First-principles data

Within r2SCAN, Pd2AgS (P21/c, No. 14) is found to have an E_f of -0.20 eV per atom.

KTiIO6 (P312, No. 149) was studied in r2SCAN, where its E_f equals -1.65 eV per atom.

HfTi3Mn4 (P4/mmm) was studied in r2SCAN, where its E_f equals -0.08 eV per atom.

Ca2Fe2N3 (C2/m, No. 12) was studied in r2SCAN, where its E_f equals -0.73 eV per atom.